Computed values

Q: What does hybrid DFT (HSE06) give for CaZr(AsO4)2 (I-4m2, #119)?
A: The formation energy is -2.25 eV per atom.

Q: What does DFT (r2SCAN) give for cesium dititanate (C2/m, #12)?
A: The formation energy is -2.90 eV per atom.

Task: estimate the DFT (r2SCAN) result for Nb2Ge (I4/mcm, #140).
Answer: formation energy -0.43 eV per atom

Q: What does DFT (r2SCAN) give for MgHg3S4 (P-43m, #215)?
A: The formation energy is -0.56 eV per atom.

Task: estimate the DFT (r2SCAN) result for LiNi4O5 (I4/m, #87).
Answer: formation energy -1.30 eV per atom

Q: What does DFT (r2SCAN) give for MgZn7O8 (Cm, #8)?
A: The formation energy is -1.79 eV per atom.

Task: estimate the r2SCAN+U result for CaNi(CO3)2 (R-3, #148).
Answer: formation energy -2.01 eV per atom

Q: What does DFT (r2SCAN) give for Y3Pd2Au3 (P4/mmm, #123)?
A: The formation energy is -0.90 eV per atom.

Q: What does DFT (r2SCAN) give for KLiBaZnF6 (F-43m, #216)?
A: The formation energy is -3.32 eV per atom.

Task: estimate the DFT (r2SCAN) result for Bi3InTa4O16 (P2).
Answer: formation energy -2.42 eV per atom

Q: What does r2SCAN+rVV10 give for PbZrO4 (Cmmm, #65)?
A: The formation energy is -2.37 eV per atom.

Task: estimate the DFT (r2SCAN) result for Ti5SiSb2 (I4/mcm).
Answer: formation energy -0.70 eV per atom

Task: estimate the DFT (r2SCAN) result for Zn2SiTe4 (I-4, #82).
Answer: formation energy -0.35 eV per atom

Q: What does DFT (r2SCAN) give for Rh5InAl4 (P4/mmm, #123)?
A: The formation energy is -1.03 eV per atom.

Q: What does DFT (r2SCAN) give for MgZn2S3 (Cc, #9)?
A: The formation energy is -1.19 eV per atom.

Task: estimate the r2SCAN+rVV10 result for dicopper telluride (C2/m, #12).
Answer: formation energy -0.05 eV per atom
When Cu2Te (phase not stated) is measured, the formation enthalpy is -10 kcal/mol (298 K).

Q: What does DFT (r2SCAN) give for BaCa2MgSi2O8 (P-3, #147)?
A: The formation energy is -3.27 eV per atom.

Q: What does DFT (r2SCAN) give for Ir3Cu (Pm-3m)?
A: The formation energy is 0.22 eV per atom.

Task: estimate the HSE06+D3 result for AgCuCdSiTe4 (I-4).
Answer: formation energy -0.20 eV per atom

Q: What does r2SCAN+U give for AgFeV2O7 (P-1, #2)?
A: The formation energy is -1.93 eV per atom.

Task: estimate the DFT (r2SCAN) result for MnAl2Si (P4_2/mnm, #136).
Answer: formation energy -0.16 eV per atom

Q: What does rev-vdW-DF2 give for YPtAs (P6_3/mmc, #194)?
A: The formation energy is -1.25 eV per atom.

Task: estimate the DFT (r2SCAN) result for Hf2TiN (Cmmm, #65).
Answer: formation energy -0.90 eV per atom

Task: estimate the r2SCAN+rVV10 result for Bi3AsTe6 (Pm, #6).
Answer: formation energy -0.19 eV per atom

Q: What does r2SCANh give for tetragonal dimagnesium titanate?
A: The formation energy is -3.19 eV per atom.
Experiment gives Mg2TiO4 (Fd-3m) a formation enthalpy of -3.203 eV/atom (298 K).

Q: What does hybrid DFT (HSE06) give for Ca2BiF (Cmcm)?
A: The formation energy is -2.15 eV per atom.

Q: What does DFT (r2SCAN) give for Sc2CoIn (Fm-3m, #225)?
A: The formation energy is -0.38 eV per atom.

Task: estimate the hybrid DFT (HSE06) result for La4Ti3O12 (R-3).
Answer: formation energy -3.48 eV per atom

Q: What does r2SCAN+rVV10 give for Y2ScN3 (P-3m1)?
A: The formation energy is -2.06 eV per atom.

Q: What does DFT (r2SCAN) give for Li2Mn3O7 (P-1, #2)?
A: The formation energy is -2.13 eV per atom.

Task: estimate the DFT (r2SCAN) result for NaNi2Ge (P63/mmc).
Answer: formation energy -0.11 eV per atom

Task: estimate the r2SCAN+rVV10 result for Ti4NbIn3 (I4/mmm, #139).
Answer: formation energy -0.25 eV per atom